MACE-MPA-0 (machine-learned potential) gives AlB₄Sb₃As₂ [R3m] (+2.25% uniaxial strain along [11-20]) an energy relative to the unstrained cell of 2.655 meV/atom and a uniaxial stress, positive in tension of 2.091 GPa.
BEEF-vdW predicts that LaMnSiN [P4/nmm] (-3.6% uniaxial strain along [001]) has an energy relative to the unstrained cell of 13.76 meV/atom and a uniaxial stress, positive in tension of -7.687 GPa.
WC predicts that CaSb [P6₃/mmc] (+1.5% biaxial strain in the (0001) plane) (remark: doubtful: the k-mesh, or the interpolation on it, may be too coarse) has an energy relative to the unstrained cell of 3.522 meV/atom and a mean in-plane stress, positive in tension of 1.337 GPa.
GGA-PBEsol gives B11 TiAg (-1.6% uniaxial strain along [110]) an energy relative to the unstrained cell of 0.932 meV/atom and a uniaxial stress, positive in tension of -1.127 GPa.